DFT results

rhombohedral Ba8Pd3Cu [R-3m, no. 166] / r²SCAN+D3(BJ)-ATM+SOC / near-Fermi-level density of states (DOS, window half-width ≈ 0.4 eV): 0.772 states/eV per atom
SrAg2Al2 [P4/nmm] / HISS / near-Fermi-level density of states (DOS, window half-width ≈ 0.4 eV): 0.435 states/eV per atom
cubic Nb2VMo [F-43m, no. 216] / AM05 / near-Fermi-level density of states (DOS, window half-width ≈ 0.4 eV): 1.238 states/eV per atom
orthorhombic LaVO3, Br replacing O (Br(O)) (5-fold site), 1 in 24 / r2SCAN (remark: not the ground state) / near-Fermi-level density of states (DOS, window half-width ≈ 0.4 eV): 0.258 states/eV per atom / near-EF spin polarization: 99.94 % / net spin magnetisation per cell: 17 μB / largest atomic spin magnetic moment: 1.821 μB
tetragonal TiNbSi2As2 [P4mm, no. 99] / TM / near-Fermi-level density of states (DOS, window half-width ≈ 0.4 eV): 0.307 states/eV per atom
CaLaBi6 [P4/mmm] / HSE03 (remark: doubtful) / near-Fermi-level density of states (DOS, window half-width ≈ 0.4 eV): 0.538 states/eV per atom
tetragonal Y2Zn4GaAl3 [P-4m2, no. 115] / r2SCAN / near-Fermi-level density of states (DOS, window half-width ≈ 0.4 eV): 0.259 states/eV per atom
monoclinic NbWV2O8 [Cm, no. 8], F replacing O (F(O)) (site 4 of 8), 1 in 24 / HSE06 / near-Fermi-level density of states (DOS, window half-width ≈ 0.4 eV): 0.059 states/eV per atom / near-EF spin polarization: 87.27 % / net spin magnetisation per cell: 16 μB / largest atomic spin magnetic moment: 2.053 μB
Y2PdIn8 [P4/mmm], Sn substituting for In (site 1 of 3), 1 in 24 / HSE06 / near-Fermi-level density of states (DOS, window half-width ≈ 0.4 eV): 0.310 states/eV per atom
WIrRh2 [Amm2], neutral Rh vacancy (site 3 of 3), 32-atom cell / r2SCAN / near-Fermi-level density of states (DOS, window half-width ≈ 0.4 eV): 0.608 states/eV per atom
Mg2VO4 [Fd-3m] / mBEEF / near-Fermi-level density of states (DOS, window half-width ≈ 0.4 eV): 0.295 states/eV per atom / near-EF spin polarization: 100 % / largest atomic spin magnetic moment: 1.036 μB
4Hb-TaS2, Li replacing Ta (Li(Ta)) (site 2 of 2), 1 in 12 / r²SCAN+D3(BJ)-ATM / near-Fermi-level density of states (DOS, window half-width ≈ 0.4 eV): 0.450 states/eV per atom
B20 NiSi [P2_13, no. 198], Ga replacing Si (Ga(Si)), 12.5% Ga / LAK / near-Fermi-level density of states (DOS, window half-width ≈ 0.4 eV): 0.291 states/eV per atom
rhombohedral BaMoO3 [R-3m, no. 166] / r²SCAN+D3(BJ) / near-Fermi-level density of states (DOS, window half-width ≈ 0.4 eV): 0.383 states/eV per atom / near-EF spin polarization: 31.42 % / largest atomic spin magnetic moment: 0.993 μB
hexagonal TaNbMo4P6 [P-6m2, no. 187], As replacing P (As(P)) (next to 3 Mo and 3 Ta), 1 in 18 / MGGAC / near-Fermi-level density of states (DOS, window half-width ≈ 0.4 eV): 0.436 states/eV per atom
monoclinic In4Se3S2 [C2/m, no. 12], Zn replacing In (Zn(In)) (next to 3 S and 3 Se), 1 in 12 / r2SCAN / near-Fermi-level density of states (DOS, window half-width ≈ 0.4 eV): 0.208 states/eV per atom
tetragonal IrCuIn4 [P4/mmm, no. 123], neutral Ir vacancy (V(Ir)), 24-atom cell / SOGGA / near-Fermi-level density of states (DOS, window half-width ≈ 0.4 eV): 0.447 states/eV per atom
Ga3N2P [P3m1], neutral Ga vacancy (next to 3 N), 24-atom cell / LDA / near-Fermi-level density of states (DOS, window half-width ≈ 0.4 eV): 0.296 states/eV per atom
ScAu4Zn3 [P4/mmm], neutral Zn vacancy (site 3 of 3), 32-atom cell / WC / near-Fermi-level density of states (DOS, window half-width ≈ 0.4 eV): 0.378 states/eV per atom
orthorhombic MoWGe2Si2 [Amm2, no. 38] / PBEsol / near-Fermi-level density of states (DOS, window half-width ≈ 0.4 eV): 0.190 states/eV per atom / energy of mixing ΔE_mix (reference states: WGeSi and MoGeSi, both in space group Fmm2): -1.749 meV per atom
hexagonal HfNbCS [P-6m2, no. 187] / PBEsol / near-Fermi-level density of states (DOS, window half-width ≈ 0.4 eV): 0.341 states/eV per atom
trigonal Y3PdIn5 [P31m, no. 157], neutral Y vacancy (V(Y)), 27-atom cell / HSE06 / near-Fermi-level density of states (DOS, window half-width ≈ 0.4 eV): 0.326 states/eV per atom
triclinic Zr3Pd4Sb4 [P1, no. 1], neutral Sb vacancy (V(Sb)) (site 3 of 4), 33-atom cell / MS1 / near-Fermi-level density of states (DOS, window half-width ≈ 0.4 eV): 0.397 states/eV per atom
tetragonal Pd4AuCu3 [P4/mmm, no. 123], Ni replacing Cu (Ni(Cu)) (site 2 of 3), 1 in 12 / PBEsol / near-Fermi-level density of states (DOS, window half-width ≈ 0.4 eV): 0.955 states/eV per atom / near-EF spin polarization: -7.55 % / net spin magnetisation per cell: 1.198 μB / largest atomic spin magnetic moment: 0.667 μB